Al on Hf's site next to F on O's site in HfO2 (Pca21) (charge -1, spin 1/2, on the O site with 3 Hf at a mean 2.10 Å, about C1 symmetry, nucleus: Hf with 7 O at 2.04 to 2.27 Å, 5.94 Å from the atom with the most spin) was studied in hybrid DFT (HSE06) (remark: this charge is never the stable one; the electron may be partly the host's own), where its site spin magnetisation (Voronoi-cell integration) equals 0.004 electrons and its d-projected spin magnetization within the atom's PAW sphere equals 0.003 electrons. Within r²SCAN on HSE06 geometries, C(Si)-P(Si) in 4H-SiC (4H polytype, charge 0, spin 1/2, on the quasi-cubic site of Si and the quasi-cubic site of Si, about C1 symmetry, nucleus: Si with 4 C at 1.88 to 1.90 Å, 2.68 Å from the atom with the most spin) (remark: this charge is never the stable one) is found to have a site spin magnetisation (Voronoi-cell integration) of 0.031 electrons. F(O)-W(Hf) in HfZrO4 (No. 7) (polar orthorhombic phase, Hf and Zr in alternate (001) planes, charge +1, spin 1, on the O site with 2 Hf and 1 Zr at a mean 2.11 Å, about C1 symmetry, nucleus: F with 1 W at 2.14 Å, 1 Hf at 2.29 Å and 1 Zr at 2.31 Å, part of the defect, 2.14 Å from the atom with the most spin) was studied in hybrid DFT (HSE06), where its site spin magnetisation (Voronoi-cell integration) equals 0.056 electrons and its p-projected spin magnetization within the atom's PAW sphere equals 0.007 electrons. Within DD-PBE0 on HSE06 geometries, Te(Si)-Va(Si) in Si-I (charge 0, spin 1, about C3v symmetry, nucleus: Si with 4 Si at 2.36 Å, 3.95 Å from the atom with the most spin, mean of 3 alike) (remark: the ground state is unsure) is found to have a site spin magnetisation (Voronoi-cell integration) of 0.023 electrons.